{"compound": "Mg7Ni16GaO32", "space_group": "I-42m, no. 121", "method": "r2SCAN+U", "remark": "the magnetic order is undecided", "largest atomic moment [μB]": 1.11, "magnetisation [T]": 0.35, "size of the spin polarisation at Fermi level [%]": 100, "lead of parallel spins over the best other order [meV per magnetic atom]": 6}
{"compound": "Mn3Co4Ge", "space_group": "P4/mmm, no. 123", "method": "r2SCAN meta-GGA", "largest atomic moment [μB]": 3.14, "magnetisation [T]": 1.65, "size of the spin polarisation at Fermi level [%]": 92, "lead of parallel spins over the best other order [meV per magnetic atom]": 42}
{"compound": "Li2GeVO5", "space_group": "P4/nmm, no. 129", "method": "r2SCAN+rVV10", "largest atomic moment [μB]": 0.70, "magnetisation [T]": 0.00, "lead of parallel spins over the best other order [meV per magnetic atom]": -1}
{"compound": "CuAl8Si7O28", "space_group": "P1, no. 1", "method": "r2SCAN meta-GGA", "remark": "the magnetic order is undecided", "largest atomic moment [μB]": 1.10, "magnetisation [T]": 0.07, "lead of parallel spins over the best other order [meV per magnetic atom]": 0.0}
{"compound": "Sc6Sn2O", "space_group": "Fm-3m, no. 225", "method": "r2SCAN meta-GGA", "largest atomic moment [μB]": 0.34, "magnetisation [T]": 0.29, "size of the spin polarisation at Fermi level [%]": 24, "lead of parallel spins over the best other order [meV per magnetic atom]": 11}
{"compound": "Cs3Eu4CdMo8O32", "space_group": "P1", "method": "r2SCAN meta-GGA", "remark": "the magnetic order is undecided", "largest atomic moment [μB]": 6.13, "magnetisation [T]": 0.37, "size of the spin polarisation at Fermi level [%]": 100, "lead of parallel spins over the best other order [meV per magnetic atom]": 0.0}
{"compound": "L10-ordered MnGa", "method": "r2SCAN meta-GGA", "largest atomic moment [μB]": 3.45, "magnetisation [T]": 0.00, "size of the spin polarisation at Fermi level [%]": 0.00, "lead of parallel spins over the best other order [meV per magnetic atom]": -77, "experiment": "MnGa (L1_0, P4/mmm): saturation magnetisation = 0.78 T"}
{"compound": "4H-SrMnO3", "space_group": "P63/mmc", "method": "r2SCAN+U+rVV10", "largest atomic moment [μB]": 2.49, "magnetisation [T]": 0.00, "lead of parallel spins over the best other order [meV per magnetic atom]": -75, "experiment": "SrMnO3 (cubic, Pm-3m): ordered moment = 2.6 μB (for Mn, 77 K)"}